Computed values

crystal	space group	case	method	remark	highest-frequency Γ mode without LO–TO splitting [cm-1]
tetragonal Ba1 Ga1 Pt1 Sn2	I4mm	-	PET-OMat-S (machine-learned potential)	without LO-TO splitting	175
CaCoMnGe2	I-4m2	+0.5% biaxial strain in the (001) plane	DFT-PBEsol	without LO-TO splitting	301
tetragonal Au2 Cd3 Zn1	P4/mmm	-	PET-OMAD-S (machine-learned potential)	without LO-TO splitting	152
rhombohedral Al3 Ga1 Zr2	R-3m	-	DFT-HSE06	without LO-TO splitting	465